Simulation summary

ZnCoCr4O8 (space group F-43m) by r2SCAN+U (remark: without LO-TO splitting) → top zone-centre optical mode 687 cm⁻¹